{"formula": "CuLaSrSe₃", "sg": "P2₁/m, monoclinic", "case": "(010) surface plane, thickness t = 4.1 Å", "xc": "HISS+SOC", "calculated bandgap energy [eV]": 3.16}
{"formula": "Ru₆TaHf₅", "sg": "Immm, orthorhombic", "xc": "GGA-PBEsol", "calculated bandgap energy [eV]": 0.00}
{"formula": "Mg2Sc3Pd4", "sg": "P-3m1", "xc": "BEEF-vdW", "calculated bandgap energy [eV]": 0.00}
{"formula": "GaFe₅", "sg": "C2/m, monoclinic", "case": "(100) surface plane, thickness t = 3.4 Å", "xc": "PBEsol+DMFT", "calculated bandgap energy [eV]": 0.00}
{"formula": "Li₄Rb₃CsSi₂O₈", "sg": "P1, triclinic", "xc": "GGA-PBEsol", "calculated bandgap energy [eV]": 4.12}
{"formula": "Al₂Ru₃W", "case": "(110) surface slab, thickness ≈ 8 Å, indexed as {110} in the underlying cubic cell, Ni substituted for the outermost Al", "xc": "HSE", "calculated bandgap energy [eV]": 0.00}
{"formula": "ThCs₂Cl₆", "sg": "Fm3̄m, cubic", "case": "(111) surface plane, thickness t = 12.3 Å", "xc": "r2SCAN+rVV10", "calculated bandgap energy [eV]": 5.36}
{"formula": "CdZn2STeSe", "sg": "I212121", "xc": "LDA", "calculated bandgap energy [eV]": 0.00}